Q: What does DFT (r2SCAN) give for Sn<sub>6</sub>O in P-31c, trigonal?
A: The density of states within about 0.4 eV of the Fermi energy is 0.452 states/eV per atom.

Q: What does DFT (LDA) give for Ni11Ge2Se4 in P4mm (+1.2% biaxial strain in the (001) plane)?
A: The density of states within about 0.4 eV of the Fermi energy is 0.724 states/eV per atom.

Q: What does DFT (r2SCAN) give for HfZr<sub>2</sub>TiSi<sub>4</sub> in Pm, monoclinic (remark: doubtful: the average over energy may be far from the value at the Fermi level itself, and can even change the other way)?
A: The density of states within about 0.4 eV of the Fermi energy is 0.312 states/eV per atom.

Q: What does DFT-PBE give for TaNbW<sub>2</sub>As<sub>8</sub> in Cm, monoclinic (ε<sub>biax</sub> = -3% in the (100) plane, all other strains zero)?
A: The density of states within about 0.4 eV of the Fermi energy is 0.310 states/eV per atom.

Q: What does DFT (r2SCAN) give for TaWS<sub>4</sub> in P-3m1, trigonal (remark: doubtful)?
A: The density of states within about 0.4 eV of the Fermi energy is 0.307 states/eV per atom.

Task: estimate the PBE+D3(BJ) result for ReMo₂WS₈ in Pmm2 (uniaxially strained by +0.75% along [001]) (remark: doubtful: the average over energy may be far from the value at the Fermi level itself, and can even change the other way).
Answer: density of states within about 0.4 eV of the Fermi energy 0.235 states/eV per atom

Q: What does DFT-PBE give for Co<sub>2</sub>PtO<sub>4</sub> in Imma, orthorhombic (remark: not the ground state)?
A: The density of states within about 0.4 eV of the Fermi energy is 0.663 states/eV per atom, the DOS spin polarization near E<sub>F</sub> is -58.34 % and the largest atomic spin magnetic moment is 2.389 μ_B.

Q: What does rSCAN give for NbPBr in P-6m2, hexagonal (under biaxial strain of -1.5% in the (0001) plane)?
A: The density of states within about 0.4 eV of the Fermi energy is 0.604 states/eV per atom.

Q: What does DFT (LDA) give for FeNi<sub>2</sub>Te<sub>4</sub> in Fd-3m, cubic?
A: The density of states within about 0.4 eV of the Fermi energy is 0.612 states/eV per atom.

Task: estimate the DFT (r2SCAN) result for RbAu<sub>4</sub>Al<sub>6</sub> in P-6m2, hexagonal.
Answer: density of states within about 0.4 eV of the Fermi energy 0.278 states/eV per atom

Task: estimate the DFT-PBEsol result for lacunar spinel Mo<sub>4</sub>GaSe<sub>8</sub> (under biaxial strain of -1.2% in the (110) plane) (remark: doubtful).
Answer: density of states within about 0.4 eV of the Fermi energy 0.354 states/eV per atom and DOS spin polarization near E<sub>F</sub> -20.22 %

Q: What does SCAN give for Co<sub>3</sub>NiSi<sub>8</sub> in Pm-3m, cubic (remark: doubtful)?
A: The density of states within about 0.4 eV of the Fermi energy is 0.277 states/eV per atom.

Task: estimate the DFT-PBEsol result for TaVN<sub>2</sub> in P-6, hexagonal (pressure: 4.5 GPa).
Answer: density of states within about 0.4 eV of the Fermi energy 0.237 states/eV per atom

Q: What does WC give for La3TiAl2O9 in Cmmm (+1.6% biaxial strain in the (001) plane, other dimensions held)?
A: The density of states within about 0.4 eV of the Fermi energy is 0.251 states/eV per atom, the DOS spin polarization near E<sub>F</sub> is 45.33 % and the largest atomic spin magnetic moment is 0.665 μ_B.

Q: What does DFT-PBEsol give for Mg<sub>2</sub>Cu<sub>2</sub>SiGeO<sub>8</sub> in Imm2, orthorhombic (under biaxial strain of +3.6% in the (100) plane)?
A: The density of states within about 0.4 eV of the Fermi energy is 0.330 states/eV per atom, the DOS spin polarization near E<sub>F</sub> is -71.80 %, the largest atomic spin magnetic moment is 0.574 μ_B and the average in-plane normal stress (+ tensile, − compressive) is 10.70 GPa.

Q: What does DFT (r2SCAN) give for Si<sub>8</sub>C<sub>3</sub>Ge<sub>5</sub> in Pm, monoclinic?
A: The density of states within about 0.4 eV of the Fermi energy is 0.112 states/eV per atom.